Within DFT-PBEsol, ordered In1.5Ga0.5O3 in R3, no. 146 is found to have an average volume per atom of 11.9 Å^3/atom. Within SevenNet-l3i5+D3(BJ) (machine-learned potential), Cu2ScAlO4 in P-3m1, no. 164 is found to have an elastic tensor component C44 of 21.93 GPa. ScBi2FeO6 in R3, no. 146 (+1% biaxial strain parallel to (0001), zero out-of-plane strain) was studied in DFT-PBEsol, where its maximum local spin moment equals 3.939 Bohr magnetons, its strain energy per atom equals 2.319 meV/atom and its ⟨σ_∥⟩ (tension positive) equals 3.224 GPa. Within PBE+D3(BJ), ordered Hf0.5Zr0.5Cl4 in P2, no. 3 (ε_biax = +2% in the (100) plane) (remark: doubtful) is found to have a directionally averaged hole effective mass (harmonic mean) of 2.139 mₑ. CaFe2SiO6 in Cc was studied in PBE+U, where its average volume per atom equals 12.0 Å^3/atom. Within DFT-r2SCAN, InGa5N6 in P3m1, no. 156 is found to have a ΔE_f of -0.49 eV per atom. Within DFT-PBEsol, NiZnSn2 in P-3m1, no. 164 (pressurized to 5 GPa) is found to have an a of 4.094 Å, a c of 4.899 Å, a mass per unit volume of 8.443 g/cm3, a mean nearest-neighbour distance of 2.517 Å, a min. Ni–1NN distance of 2.449 Å and a largest Ni–ligand distance in the first coordination shell of 2.584 Å. Within DFT-PBE, In2GaAs3 in P3m1, no. 156 is found to have an elastic tensor component C44 of 24.85 GPa, a ν_H of 0.273, a Vickers hardness predicted by an empirical model of 4.150 GPa, a polycrystalline longitudinal elastic wave velocity v_l of 4.100 km s⁻¹, a speed of sound (shear waves, polycrystal) of 2.292 km s⁻¹ and a Debye temperature from elastic constants of 251.0 K. Within DFT-PBE, Bi2O3 in P-3m1, no. 164 is found to have an electron band mass of 0.27 mₑ. Within DFT (LDA), BaPdO2 in P4/mmm (remark: doubtful) is found to have a N(E) within ~0.2 eV of E_F of 0.467 states/eV per atom. Within rVV10, ZnSn3O4 in P4mm, no. 99 (pressurized to 1.5 GPa) is found to have a computed energy band gap of 0.96 eV. A-type Y2O3 in P-3m1 (at 10 GPa) was studied in DFT-PBE, where its lowest zone-centre optic mode frequency (negative when imaginary) equals 147.6 cm^-1 and its ε_∞ (isotropic average) equals 4.470. In the lab, Y2O3 (Ia-3) at ambient pressure shows an electronic permittivity of 3.64.